Calculated properties

Within mBJ, SnGeSc4S8 in R3m is found to have a mean electron effective mass of 1.13 electron masses.